crystal	symmetry	functional	result
monoclinic CrO3	#15	r2SCAN+rVV10	elastic constant (C11) 31.7 GPa; elastic constant (C12) 4.9 GPa; elastic constant (C13) 20.1 GPa; elastic constant (C22) 23.0 GPa; elastic constant (C23) 19.9 GPa; elastic constant (C33) 87.9 GPa
V2Ni3Pd2	C2/m	r²SCAN	elastic constant (C11) 318 GPa; elastic constant (C12) 178 GPa; elastic constant (C13) 138 GPa; elastic constant (C22) 277 GPa; elastic constant (C23) 190 GPa; elastic constant (C33) 295 GPa
La3IrGa	P-1	r²SCAN	elastic constant (C11) 68.3 GPa; elastic constant (C12) 34.6 GPa; elastic constant (C13) 32.7 GPa; elastic constant (C22) 73.3 GPa; elastic constant (C23) 29.0 GPa; elastic constant (C33) 70.3 GPa
monoclinic Mo3BaO10	#14	r²SCAN	elastic constant (C11) 57.1 GPa; elastic constant (C12) 39.7 GPa; elastic constant (C13) 19.1 GPa; elastic constant (C22) 156 GPa; elastic constant (C23) 49.2 GPa; elastic constant (C33) 97.7 GPa
tetragonal AuRh2Ca5	#140	r²SCAN	elastic constant (C11) 70.3 GPa; elastic constant (C12) 32.7 GPa; elastic constant (C13) 32.8 GPa; elastic constant (C33) 45.0 GPa; elastic constant (C44) 18.7 GPa; elastic constant (C66) 24.5 GPa
monoclinic Mn4LaSr3O10	#6	r2SCAN+U	elastic constant (C44) 76.1 GPa; elastic constant (C55) 74.0 GPa; elastic constant (C66) 86.0 GPa; elastic constant (C15) 0.0 GPa; elastic constant (C25) 2.4 GPa; elastic constant (C35) -0.7 GPa
τ7-Al3Fe2Si3	-	r²SCAN	elastic constant (C46) 2.9 GPa
tetragonal Cu2YLa3O8	#99	r²SCAN	elastic constant (C11) 251 GPa; elastic constant (C12) 149 GPa; elastic constant (C13) 70.1 GPa; elastic constant (C33) 234 GPa; elastic constant (C44) 36.2 GPa; elastic constant (C66) 122 GPa
rhombohedral Al3MoSc2	#166	r²SCAN	elastic constant (C11) 199 GPa; elastic constant (C12) 54.1 GPa; elastic constant (C13) 70.6 GPa; elastic constant (C33) 236 GPa; elastic constant (C44) 85.7 GPa; elastic constant (C14) 14.2 GPa
ZnVSiO5	P-1	r2SCAN+U	elastic constant (C45) 14.3 GPa; elastic constant (C46) 1.4 GPa; elastic constant (C56) 19.9 GPa
monoclinic ZnCaGe2O6	#15	r²SCAN	elastic constant (C11) 104 GPa; elastic constant (C12) 62.8 GPa; elastic constant (C13) 41.3 GPa; elastic constant (C22) 110 GPa; elastic constant (C23) 68.8 GPa; elastic constant (C33) 213 GPa
tetragonal Zn4MgLa2Si3	#115	r²SCAN	elastic constant (C11) 139 GPa; elastic constant (C12) 43.0 GPa; elastic constant (C13) 58.0 GPa; elastic constant (C33) 133 GPa; elastic constant (C44) 62.0 GPa; elastic constant (C66) 58.9 GPa